DFT results

When an ordered monolayer of the alcohol C4H10O (R-OH → RO* + H*, R = butyl, H* on a surface anion) on bare β-Ga2O3(010) (1.46 molecules per nm², 1 per cell) is calculated with rev-vdW-DF2 (remark: this kind of calculation missed its lab check; includes a rearrangement of the surface), the monolayer thickness (top atom of the uncoated surface to top atom of the molecules, excluding H) is 3.3 angstrom.
We ran r²SCAN on a F_O center in wurtzite beryllium oxide (total magnetization (μB): 1 for q = 0, 0 for q = -1) (remark: one charge is never the lowest (negative U); such values missed their lab check) and found that its luminescence band width at 0 K for capture of a hole by the defect with charge -1 is 0.89 eV.
We ran HISS on an Ag_Zr center in monoclinic zirconia [P21/c, monoclinic] (total magnetization (μB): 1 for q = 0, 0 for q = -1) (remark: one charge is never the lowest (negative U); the same atoms are lower as another defect; such values missed their lab check) and found that its relaxation energy in charge state 0, from the equilibrium geometry of charge state -1 is 1.48 eV, its Huang–Rhys factor on the q = 0 potential energy surface, starting from the q = -1 structure is 37, its effective phonon frequency ħΩ for charge state 0 in the 0/-1 configuration coordinate diagram is 36 meV, its relaxation energy in charge state -1, from the equilibrium geometry of charge state 0 is 1.57 eV, its Huang–Rhys factor on the q = -1 potential energy surface, starting from the q = 0 structure is 37 and its effective phonon frequency ħΩ for charge state -1 in the 0/-1 configuration coordinate diagram is 38 meV.
We ran RPBE//rev-vdW-DF2 on the reaction CN* → C* + N* on Al/Co-terminated CoAl(110) precovered with 3.3 I per nm² (slab area 0.91 × 10⁻¹⁴ cm² per cell) and found that its energy barrier for the surface reaction from the adsorbed initial state is 2.63 eV, its reverse barrier referenced to the products adsorbed separately is 1.94 eV and its transition-state destabilization relative to the clean surface, both energies referenced to the gas (positive = less stable) is 0.25 eV.
When an In atom (bonded to 6 O at 2.12 to 2.26 Å) in a-InGaZnO (In:Ga:Zn = 3:2:1) (pristine structure from quench run 4) is calculated with LAK on r2SCAN geometries (remark: such values missed their lab check, which had only other elements; a learned potential made the glass), the C_Q (e²qQ/h) of ¹¹⁵In is 195 MHz.
We ran TASK on r2SCAN geometries on α-Ga2O3 (R-3c) doped with Ce on 6.25% of the Ga sites (2.6×10²¹ cm⁻³) (periodically doped with neutral impurities, r2SCAN cell parameters from before doping, excluding SOC) (remark: not checked against measurements) and found that its calculated band gap E_g of the undoped host is 4.581 eV.
We ran r²SCAN on V_O near the interfaces of SiO2 on polar-terminated Al0.25Ga0.75N (1.0 Å deep in a-SiO2 beyond interface no. 1 (metal-polar Al0.25Ga0.75N(0001)), 1 Al and 1 Si around the site) (remark: one site in one model; a metastable level in HSE06; includes a wider rearrangement of the stack; the same calculation in HSE06 missed its lab check) and found that its defect transition level (+2/+1) above E_V of Al0.25Ga0.75N is 2.01 eV.
When an O atom (bonded to 3 In and 1 Zn; 2.82 Å from the defect) at interstitial H (charge -1; as a hydroxyl; nearest metals Zn at 2.6 Å, In at 2.7 Å, Ga at 2.8 Å, In at 2.9 Å and In at 2.9 Å) in amorphous In-Ga-Zn oxide (In:Ga:Zn = 5:1:6) is calculated with LAK on r2SCAN geometries (remark: such values missed their lab check; a learned potential made the glass; it may ionize in a larger cell; metals trap two of the electrons, and in HSE06 such forms are almost never as stable as charge +1), the electric quadrupole coupling constant C_Q of the O-17 nucleus is 1.30 MHz.